DFT results

trigonal Ti<sub>2</sub>TaW<sub>3</sub> intermetallic (P3m1) by EAM (force field) -> elastic constant C44 68.74 GPa, Poisson's ratio (Hill average) 0.298, longitudinal speed of sound in a polycrystal 4.698 km/s, transverse speed of sound in a polycrystal 2.518 km/s, elastic Debye temperature 326.1 K
tetragonal lithium scandium indium oxide (Li<sub>2</sub>ScInO<sub>4</sub>) (I-4m2) by SevenNet-0 (machine-learned potential) -> elastic constant C44 64.55 GPa, Poisson's ratio (Hill average) 0.266, longitudinal speed of sound in a polycrystal 6.061 km/s, transverse speed of sound in a polycrystal 3.421 km/s, elastic Debye temperature 511.4 K
rhombohedral Sc<sub>4</sub>O<sub>3</sub>S<sub>3</sub> (R32) by SevenNet-l3i5 (machine-learned potential) -> elastic constant C44 43.56 GPa, Poisson's ratio (Hill average) 0.337, longitudinal speed of sound in a polycrystal 6.705 km/s, transverse speed of sound in a polycrystal 3.325 km/s, elastic Debye temperature 440.3 K
hexagonal magnesium aluminum titanium nitride (MgAl<sub>2</sub>TiN<sub>4</sub>) (P-6m2) by PET-OMAD-S (machine-learned potential) -> elastic constant C44 122.7 GPa, highest zone-centre vibration of the computed cell 763.5 cm⁻¹, Poisson's ratio (Hill average) 0.298, longitudinal speed of sound in a polycrystal 9.311 km/s, transverse speed of sound in a polycrystal 4.995 km/s, elastic Debye temperature 750.9 K
rhombohedral BiSbSe<sub>3</sub> (R3m) by PET-MAD-S 1.6+D3(BJ) (machine-learned potential) -> elastic constant C44 21.82 GPa, Poisson's ratio (Hill average) 0.260
trigonal titanium tantalum niobium nitride (TiTaNb<sub>4</sub>N<sub>6</sub>) (P3m1) by PET-MAD-S 1.6 (machine-learned potential) -> elastic constant C44 199.5 GPa, Poisson's ratio (Hill average) 0.175
hexagonal KMg<sub>4</sub>AsO<sub>3</sub> (P-6m2) by SevenNet-0 (machine-learned potential) -> elastic constant C44 12.37 GPa, highest zone-centre vibration of the computed cell 531.6 cm⁻¹
rhombohedral Ru<sub>2</sub>RhCo<sub>2</sub> intermetallic (R3m) by PET-OMat-S (machine-learned potential) -> elastic constant C44 120.2 GPa, Poisson's ratio (Hill average) 0.234, longitudinal speed of sound in a polycrystal 5.951 km/s, transverse speed of sound in a polycrystal 3.505 km/s, elastic Debye temperature 494.6 K
rhombohedral hafnium carbide (Hf<sub>8</sub>C<sub>5</sub>) (R-3m) by PET-OMat-S (machine-learned potential) -> elastic constant C44 89.40 GPa, Poisson's ratio (Hill average) 0.249
In3P2As (I-4m2) by PBE -> elastic constant C44 38.68 GPa
HfZrSiGeO8 (I-4) by MACE-MPA-0 (machine-learned potential) -> elastic constant C44 72.28 GPa, highest zone-centre vibration of the computed cell 791.7 cm⁻¹, energy of mixing from HfZrGe2O8 and HfZrSi2O8 in the I-4 structure 3.325 meV/atom, Poisson's ratio (Hill average) 0.317, longitudinal speed of sound in a polycrystal 7.144 km/s, transverse speed of sound in a polycrystal 3.701 km/s
hexagonal ordered Ta<sub>0.5</sub>Nb<sub>0.5</sub>N (P-6) by PET-OMat-S (machine-learned potential) -> elastic constant C44 182.8 GPa, Poisson's ratio (Hill average) 0.259, longitudinal speed of sound in a polycrystal 6.957 km/s, transverse speed of sound in a polycrystal 3.969 km/s, elastic Debye temperature 578.6 K
trigonal In<sub>2</sub>Ga<sub>2</sub>Se<sub>3</sub>Te (P3m1) by MACE-MPA-0+D3(BJ) (machine-learned potential) -> elastic constant C44 9.87 GPa, Poisson's ratio (Hill average) 0.274
hexagonal InGaSSe (P-6m2) by SevenNet-0+D3(BJ) (machine-learned potential) -> elastic constant C44 7.66 GPa, Poisson's ratio (Hill average) 0.300
ScGaBiAlO6 (R3) by MACE-MPA-0 (machine-learned potential) -> elastic constant C44 61.28 GPa, highest zone-centre vibration of the computed cell 661.1 cm⁻¹, energy of mixing from ScGa2AlO6 and ScBi2AlO6 in the R3 structure -14.56 meV/atom, Poisson's ratio (Hill average) 0.291, longitudinal speed of sound in a polycrystal 5.918 km/s, transverse speed of sound in a polycrystal 3.210 km/s
rhombohedral copper aluminum telluride (CuAlTe<sub>2</sub>) (R-3m) by SevenNet-l3i5 (machine-learned potential) -> elastic constant C44 14.83 GPa, Poisson's ratio (Hill average) 0.332, longitudinal speed of sound in a polycrystal 3.724 km/s, transverse speed of sound in a polycrystal 1.869 km/s, elastic Debye temperature 221.3 K [expt.: CuAlTe2 (chalcopyrite, I-42d): Debye temperature = 303 K]
InGaSb2 (P3m1) by SevenNet-l3i5 (machine-learned potential) -> elastic constant C44 12.09 GPa, Poisson's ratio (Hill average) 0.317, Vickers hardness (empirical estimate) 2.178 GPa, longitudinal speed of sound in a polycrystal 3.172 km/s, transverse speed of sound in a polycrystal 1.642 km/s, elastic Debye temperature 170.2 K
bct Si (I4/mmm) by GFN1-xTB (tight binding) -> elastic constant C44 36.02 GPa
cubic LiMgPdHg intermetallic (F-43m) by PBE -> elastic constant C44 44.13 GPa, Poisson's ratio (Hill average) 0.387
rhombohedral ordered Sn<sub>0.25</sub>Ge<sub>0.75</sub>I<sub>2</sub> (R-3m) by LDA -> elastic constant C44 5.70 GPa, highest zone-centre vibration of the computed cell 175.4 cm⁻¹, energy of mixing from GeI2 and SnI2 in the R-3m structure 6.577 meV/atom, Poisson's ratio (Hill average) 0.289
cubic LiPdAgIn intermetallic (F-43m) by PBEsol -> elastic constant C44 58.55 GPa, Poisson's ratio (Hill average) 0.398
tetragonal iron cobalt oxide (Fe<sub>2</sub>CoO<sub>3</sub>) (I4/mmm) by PET-OMat-S (machine-learned potential) -> elastic constant C44 60.15 GPa
GeBiSbTe₄ (R3m) by optB88-vdW -> elastic constant C44 23.11 GPa, Poisson's ratio (Hill average) 0.245
trigonal Ti<sub>2</sub>NbAl<sub>3</sub> intermetallic (P-3m1) by MACE-MPA-0 (machine-learned potential) -> elastic constant C44 27.36 GPa